Simulation summary

Calculations on a face-centered cubic Ag(111)/orthorhombic Ag2BaSnSe4(001) stack with r2SCAN+rVV10 yield a smallest cross-interface atomic separation of 2.63 angstrom and an interface dipole potential step ΔV of -0.133 eV.